Computed values

With r2SCAN meta-GGA, we obtain for Ni4O5 in P-3m1 a ΔHf of -1.0 eV per atom.

Calculations on Sr3CrO5 in Pmmn with r2SCAN+U yield a density of 5.24 g/cc, an E_hull (compound itself excluded from the hull) of 15 meV per atom and a density of states at the Fermi level of 0.15 per eV per atom.

With r2SCAN+U, we obtain for CuCoF6 in I4/m a ΔHf of -1.9 eV per atom.

With r2SCAN+rVV10, we obtain for TiF4 in P21/m (no spin) an atomic volume of 14 Å³ per atom.

With r2SCAN meta-GGA, we obtain for LuZrSb in I4/mmm a largest local moment of 0.03 μ_B, a volume magnetization μ0M of 0.02 T, an absolute spin polarisation at the Fermi level of 10 % and a ferromagnetic stabilization energy relative to the lowest competing magnetic order of 2 meV per magnetic atom.

Calculations on Li2YAgP2 in P3m1 with HSE06 hybrid DFT yield a calculated Eg (direct) of 1.92 eV.

With r2SCAN+U, we obtain for CrCl2 in Pnnm a calculated Eg (direct) of 2.02 eV.

With r2SCAN meta-GGA, we obtain for YNiP in P63/mmc a modulus of elasticity in shear of 65 GPa and an E of 168 GPa.

Calculations on CuS in P6_522 with DFT (PBE) yield a density of 5.03 g/cc, an E_hull (compound itself excluded from the hull) of 130 meV per atom, an E_coh of 3.36 eV per atom and a density of states at the Fermi level of 0.49 per eV per atom. In experiments on CuS (P63/mmc), the cohesive energy is 670.2 kJ/mol (298 K). In experiments on CuS (covellite, P63/mmc), the density is 4.6 g/cm³.

With DFT (PBE), we obtain for Nb5GaSn2 in I4/mcm a ΔHf of -0.2 eV per atom.

With r2SCAN+U, we obtain for CrWO3F3 in P1 an incompressibility of 33 GPa.

With G0W0@r2SCAN, before the exciton, we obtain for CaTiSiO5 in C2/c a one-shot GW bandgap before subtracting the exciton binding energy of 5.35 eV.

With r2SCAN meta-GGA, we obtain for Pd13Te5 in I4/m a net magnetic moment μ of 0.0 Bohr magnetons per atom.

With r2SCAN+rVV10, we obtain for BaRh2Bi2 in I4/mmm an atomic volume of 26 Å³ per atom.

Calculations on ordered Cs0.5Li0.5Cl in P4/nmm with r2SCAN meta-GGA yield a density of 3.07 g/cc, an E_hull (compound itself excluded from the hull) of 7 meV per atom and an E_coh of 3.38 eV per atom.

With r2SCAN meta-GGA, we obtain for Mn5S6 in C2/m a density of 3.97 g/cc, an E_coh of 4.08 eV per atom and a density of states at the Fermi level of 0.324 per eV per atom.